First-principles data

H/Si(111) at a coverage of one H on every top-layer Si atom, etch step (*Si)3Si• + CF3I(g) → (*Si)3SiI + CF3(g) (the dangling bond taking I from CF3I), 1.15 nm² slab model by r²SCAN+rVV10 (remark: its k-points omit Γ, so the gap may be too wide) => vacuum-referenced highest occupied eigenvalue of the slab prior to the step -5.06 eV, energy of the lowest unoccupied state of the initial slab, referenced to vacuum -3.96 eV, highest occupied energy level of the slab relative to vacuum after the reaction step and removal of any gaseous product -5.22 eV